Computed values

| Crystal | Symmetry | Method | Result |
|---|---|---|---|
| KMnInF6 | P-31c | r2SCAN+SOC | magnetic anisotropy constant -0.0069 MJ/m³; magnetic anisotropy energy -0.0066 meV per magnetic atom |
| CoRu7 | No. 187 | r2SCAN+SOC | magnetic anisotropy constant 0.10 MJ/m³; magnetic anisotropy energy 0.067 meV per magnetic atom |
| La2Co2P2N | C2/m | r2SCAN+SOC | magnetic anisotropy constant 0.59 MJ/m³; magnetic anisotropy energy 0.22 meV per magnetic atom; magnetic anisotropy field 5.6 T; magnetic hardness parameter 3.23; bound on the energy product 14 kJ/m³ |
| KGdPdO3 | No. 12 | r2SCAN+SOC | magnetic anisotropy constant 0.30 MJ/m³; magnetic anisotropy energy 0.17 meV per magnetic atom |
| CaLaFeO4 | I4mm | r2SCAN+SOC | magnetic anisotropy constant 0.064 MJ/m³; magnetic anisotropy energy 0.037 meV per magnetic atom |
| LaMn2Al3 | No. 191 | r2SCAN+SOC | magnetic anisotropy constant -0.10 MJ/m³; magnetic anisotropy energy -0.036 meV per magnetic atom |
| Ni2RhPt9 | No. 123 | r2SCAN+SOC | magnetic anisotropy constant -0.98 MJ/m³ |
| LiFeAs | No. 129 | r2SCAN+SOC | magnetic anisotropy constant 0.21 MJ/m³; magnetic anisotropy energy 0.060 meV per magnetic atom |
| Ca2Ni17 | No. 166 | r2SCAN+SOC | magnetic anisotropy constant 0.70 MJ/m³; magnetic anisotropy energy 0.060 meV per magnetic atom; magnetic anisotropy field 3.4 T; magnetic hardness parameter 1.80; bound on the energy product 54 kJ/m³ |
| TiFe14Al | No. 65 | r2SCAN+SOC | magnetic anisotropy constant 0.22 MJ/m³; magnetic anisotropy energy 0.019 meV per magnetic atom; magnetic anisotropy field 0.27 T; magnetic hardness parameter 0.26; bound on the energy product 384 kJ/m³ |
| TiCo4Zn3 | No. 139 | r2SCAN+SOC | magnetic anisotropy constant 1.32 MJ/m³; magnetic anisotropy energy 0.20 meV per magnetic atom |
| FeCo2Ni | No. 123 | r2SCAN+SOC | magnetic anisotropy constant 0.12 MJ/m³; magnetic anisotropy energy 0.0081 meV per magnetic atom |
| Fe3InSn5 | P6/mmm | r2SCAN+SOC | magnetic anisotropy constant -0.80 MJ/m³; magnetic anisotropy energy -0.34 meV per magnetic atom |
| MgTi2S4 | No. 12 | r2SCAN+SOC | magnetic anisotropy constant 0.045 MJ/m³; magnetic anisotropy energy 0.018 meV per magnetic atom |
| LaCo2Zn5 | No. 71 | r2SCAN+SOC | magnetic anisotropy constant 0.26 MJ/m³; magnetic anisotropy energy 0.11 meV per magnetic atom |
| Hf2FeRu | No. 123 | r2SCAN+SOC | magnetic anisotropy constant -0.12 MJ/m³; magnetic anisotropy energy -0.048 meV per magnetic atom |
| FePd8Ga2 | No. 12 | r2SCAN+SOC | magnetic anisotropy constant 0.019 MJ/m³; magnetic anisotropy energy 0.019 meV per magnetic atom |
| Ni2PdCu3 | No. 166 | r2SCAN+SOC | magnetic anisotropy constant -0.043 MJ/m³; magnetic anisotropy energy -0.0094 meV per magnetic atom |
| BiCrTeO6 | P-31c | r2SCAN+SOC | magnetic anisotropy constant -0.031 MJ/m³; magnetic anisotropy energy -0.023 meV per magnetic atom |
| double perovskite Ca2CrSbO6 | - | r2SCAN+SOC | magnetic anisotropy constant 0.0057 MJ/m³ |
| CuMnVO4 | No. 63 | r2SCAN+SOC | magnetic anisotropy constant 0.067 MJ/m³ |
| Ti4WCo3 | P4/mmm | r2SCAN+SOC | magnetic anisotropy constant -0.74 MJ/m³; magnetic anisotropy energy -0.17 meV per magnetic atom |
| V3Cr3Si2 | No. 25 | r2SCAN+SOC | magnetic anisotropy constant 0.015 MJ/m³; magnetic anisotropy energy 0.0045 meV per magnetic atom |
| CrCoB | No. 62 | r2SCAN+SOC | magnetic anisotropy constant 0.23 MJ/m³; magnetic anisotropy energy 0.039 meV per magnetic atom |
| KGdSe2 | No. 166 | r2SCAN+SOC | magnetic anisotropy constant 0.20 MJ/m³; magnetic anisotropy energy 0.15 meV per magnetic atom |
| LaCoP | No. 109 | r2SCAN+SOC | magnetic anisotropy constant 0.014 MJ/m³; magnetic anisotropy energy 0.0053 meV per magnetic atom |
| Mn2ZnC | No. 194 | r2SCAN+SOC | magnetic anisotropy constant 0.39 MJ/m³; magnetic anisotropy energy 0.056 meV per magnetic atom |
| CoPd6Au | No. 123 | r2SCAN+SOC | magnetic anisotropy constant 1.47 MJ/m³; magnetic anisotropy energy 1.1 meV per magnetic atom; magnetic anisotropy field 9.6 T; magnetic hardness parameter 3.53; bound on the energy product 29 kJ/m³ |
| CoNi12Ge3 | No. 123 | r2SCAN+SOC | magnetic anisotropy constant 0.21 MJ/m³; magnetic anisotropy energy 0.038 meV per magnetic atom; magnetic anisotropy field 1.4 T; magnetic hardness parameter 1.38; bound on the energy product 27 kJ/m³ |
| ScCo2Sn | No. 194 | r2SCAN+SOC | magnetic anisotropy constant 0.13 MJ/m³; magnetic anisotropy energy 0.026 meV per magnetic atom |
| MoCrPd6 | No. 123 | r2SCAN+SOC | magnetic anisotropy constant -0.13 MJ/m³; magnetic anisotropy energy -0.096 meV per magnetic atom |
| CrPt9Ga2 | No. 123 | r2SCAN+SOC | magnetic anisotropy constant 0.26 MJ/m³; magnetic anisotropy energy 0.29 meV per magnetic atom |